First-principles data

GaAs(100)-(2×2), ending in As-S pairs, surface As atom (bonded to S and 2 Ga; level with the surface's top heavy atom; one of 4 alike)
functional: PBEsol ΔSCF on r2SCAN+rVV10 geometries
remark: its lab check passed, but had no case like this
core-level As 3d5/2 binding-energy shift (relative to the substrate's own line): 0.32 eV

Mo(110), with half a layer of O in threefold hollows (2×1), As atom (bonded to 3 H, and to Mo of the surface) of intact adsorbed AsH3, coverage 0.89 per nm²
functional: r2SCAN ΔSCF on r2SCAN+rVV10 geometries
remark: not checked against measurements; at best metastable, as a reacted form is lower
core-level As 3d5/2 binding-energy shift (relative to As bonded to 3 H in gaseous AsH3, after adding the adsorbate-free surface's work function): -1.23 eV
initial-state part of the As 3d5/2 shift (relative to As bonded to 3 H in gaseous AsH3, after adding the adsorbate-free surface's work function): 1.87 eV
final-state (screening) part of the As 3d5/2 shift (relative to As bonded to 3 H in gaseous AsH3, after adding the adsorbate-free surface's work function): -3.10 eV

pristine Cu(111), As atom (bonded to 3 Cl, and to Cu of the surface) of intact adsorbed AsCl3, adsorption density 1.14 nm⁻²
functional: r2SCAN ΔSCF on r2SCAN+rVV10 geometries
remark: not checked against measurements; at best metastable, as a reacted form is lower
core-level As 3d5/2 binding-energy shift (relative to As bonded to 3 Cl in gaseous AsCl3, after adding the adsorbate-free surface's work function): -3.49 eV
initial-state part of the As 3d5/2 shift (relative to As bonded to 3 Cl in gaseous AsCl3, after adding the adsorbate-free surface's work function): 0.11 eV
final-state (screening) part of the As 3d5/2 shift (relative to As bonded to 3 Cl in gaseous AsCl3, after adding the adsorbate-free surface's work function): -3.60 eV

gaseous arsenic trichloride (AsCl3), As atom (bonded to 3 Cl), isolated molecule
functional: r2SCAN ΔSCF on r2SCAN+rVV10 geometries
remark: its lab check passed, but lacked some of these elements
core-level As 3d5/2 binding-energy shift (relative to As bonded to 3 H in gaseous AsH3): 2.53 eV
initial-state part of the As 3d5/2 shift (relative to As bonded to 3 H in gaseous AsH3): 3.26 eV
final-state (screening) part of the As 3d5/2 shift (relative to As bonded to 3 H in gaseous AsH3): -0.73 eV

bare RuAl (110) substrate, As atom (bonded to 3 H, and to Ru of the surface) of intact adsorbed AsH3, adsorption density 1.00 nm⁻²
functional: r2SCAN ΔSCF on r2SCAN+rVV10 geometries
remark: not checked against measurements; at best metastable, as a reacted form is lower
core-level As 3d5/2 binding-energy shift (relative to As bonded to 3 H in gaseous AsH3, after adding the adsorbate-free surface's work function): -1.78 eV
initial-state part of the As 3d5/2 shift (relative to As bonded to 3 H in gaseous AsH3, after adding the adsorbate-free surface's work function): 1.40 eV
final-state (screening) part of the As 3d5/2 shift (relative to As bonded to 3 H in gaseous AsH3, after adding the adsorbate-free surface's work function): -3.18 eV

clean Si-Co-Si trilayer-terminated CoSi₂(111), As atom (bonded to 3 H, and to Co of the surface) of intact adsorbed AsH3, adsorption density 0.91 nm⁻²
functional: r2SCAN ΔSCF on r2SCAN+rVV10 geometries
remark: not checked against measurements
core-level As 3d5/2 binding-energy shift (relative to As bonded to 3 H in gaseous AsH3, after adding the adsorbate-free surface's work function): -1.12 eV
initial-state part of the As 3d5/2 shift (relative to As bonded to 3 H in gaseous AsH3, after adding the adsorbate-free surface's work function): 2.24 eV
final-state (screening) part of the As 3d5/2 shift (relative to As bonded to 3 H in gaseous AsH3, after adding the adsorbate-free surface's work function): -3.36 eV

bare Ge(100), with buckled dimers (p(2×2)), As atom (in AsH2; bonded to 2 H, and to Ge of the surface) of reacted AsH3 (split into AsH2 (on Ge) and H (on Ge)), coverage 0.78 per nm²
functional: r2SCAN ΔSCF on r2SCAN+rVV10 geometries
remark: not checked against measurements; other products may be lower
core-level As 3d5/2 binding-energy shift (relative to As bonded to 3 H in gaseous AsH3): -2.86 eV
initial-state part of the As 3d5/2 shift (relative to As bonded to 3 H in gaseous AsH3): 0.00 eV
final-state (screening) part of the As 3d5/2 shift (relative to As bonded to 3 H in gaseous AsH3): -2.86 eV

bare C54-TiSi2(001), As atom (bonded to 3 H, and to Ti of the surface) of intact adsorbed AsH3, coverage 0.64 per nm²
functional: r2SCAN ΔSCF on r2SCAN+rVV10 geometries
remark: not checked against measurements; the thin slab distorts; the surface is metastable, as it has a lower form; at best metastable, as a reacted form is lower
core-level As 3d5/2 binding-energy shift (relative to As bonded to 3 H in gaseous AsH3, after adding the adsorbate-free surface's work function): -2.17 eV
initial-state part of the As 3d5/2 shift (relative to As bonded to 3 H in gaseous AsH3, after adding the adsorbate-free surface's work function): 0.92 eV
final-state (screening) part of the As 3d5/2 shift (relative to As bonded to 3 H in gaseous AsH3, after adding the adsorbate-free surface's work function): -3.09 eV